formula	symmetry	theory	permittivity at 633 nm (ε1)	permittivity at 633 nm (ε2)
YMgRh2	P4/mmm, tetragonal	DFT (r2SCAN)	-6.7	14
SrPt3P	Cmcm	DFT (r2SCAN)	6.2	20
Zr2Cu2Ga	P4/mbm	DFT (r2SCAN)	0.13	23
Np2Se5	P42/nmc	DFT (r2SCAN)	0.79	4.0